Calculated properties

r²SCAN-D4//ωB97X-D3(BJ) run on reactant complex of the gas-phase oxidative addition Mo(CH2CHCH2)Cp(CO) + SiH2Cl2 → MoH(CH2CHCH2)(SiHCl2)Cp(CO), spin singlet (remark: not checked against measurements) finished: 298 K enthalpy referenced to the isolated reactants = -63.6 kJ mol⁻¹
r²SCAN+rVV10 run on HfO2:Y (6.25 cat%) in the monoclinic P21/c phase with compensating V_O on 1.56% of sites, in-plane lattice fixed to the polar phase's (001) plane at 0% biaxial strain, most stable orientation of this phase, one Hf30Y2O63 special quasirandom structure (remark: not checked against measurements) finished: shortest cell edge in the pseudocubic setting = 5.034 Å, intermediate axis length of the pseudocubic unit cell = 5.245 Å, longest pseudocubic lattice parameter = 5.264 Å